First-principles data

Crystal	System	Theory	Remark	Transition level above valence band of 4H-SiC (0/-1) [eV]	Transition level below conduction band of 4H-SiC (0/-1) [eV]	Transition level above valence band of amorphous SiO2 (0/-1) [eV]	Transition level below conduction band of amorphous SiO2 (0/-1) [eV]
interstitial C near the interface of nitrided SiO2 on the polar faces of 4H-SiC	0.6 Å into the amorphous SiO2 from interface 2, the C face, (000-1), of 4H-SiC against nitrided SiO2, bonded to 1 N + 1 O + 1 Si at charge +2, bonded to 1 N + 1 O + 2 Si at charge -2	HSE06	one site in one model; includes a wider rearrangement of the stack; this method missed its lab check	2.97	0.16	5.24	2.23